Calculated properties

Calculations on the etch step (*Si)(*SiH)SiF2 + HF(g) + HF(g) → (*SiH)SiF3 + *SiH + HF(g) (HF breaking the Si-Si back bond, with a second HF as the proton's relay; once the site has reacted with 1 HF) on Si(110) surface with each topmost Si atom bonded to one H atom (cell area 1.25 nm²) with transition-state theory on RPBE//r2SCAN+rVV10 (remark: r2SCAN+rVV10 missed its lab check on barriers; a higher saddle may lie on the way) yield a log10 of the rate constant of crossing the barrier in s⁻¹ (from the adsorbed state, 25 °C) of -11.7 and a log10 of the rate constant of crossing the barrier in s⁻¹ (from the adsorbed state, 250 °C) of -1.4.